DFT results

Compound	Space group	Method	Result
RuCo$_4$Hf$_5$	P4/mmm	r2SCAN	site moments (Ru) 0.04 μB
Ga$_6$NiCo$_5$	Cmmm	r2SCAN	site moments (Ni) -0.11 μB
half-Heusler CoNbSb	-	r2SCAN	site moments (Nb) 0.28 μB; site moments (Co) 0.62 μB
AmLiCs$_2$I$_6$	Fm$\bar{3}$m	r2SCAN+rVV10	site moments (Am) 6.01 μB; site moments (I) -0.03 μB
Ni$_2$NaRb$_3$Cl$_9$	P$\bar{3}$m1	r2SCAN+U+rVV10	site moments (Ni) 1.53 μB
IrK$_2$H$_2$F$_8$	P2$_1$/c	r2SCAN	site moments (Ir) 0.50 μB
CoEuO$_3$ perovskite	-	r2SCAN+U	site moments (Eu) 5.99 μB
HgCeSbO	P4/nmm	r2SCAN	site moments (Ce) 0.93 μB
GdRhCl6	C2	r2SCAN+rVV10	site moments (Gd) 6.94 μB
Zr3CoRu2	P4/mmm	r2SCAN	site moments (Co) 1.57 μB; site moments (Ru) 0.05 μB
Al$_3$CoTi$_2$	P6$_3$/mmc	r2SCAN	site moments (Ti) 0.81 μB; site moments (Co) 0.79 μB; site moments (Al) -0.03 μB
NiY$_2$	C2/m	r2SCAN	site moments (Ni) 0.06 μB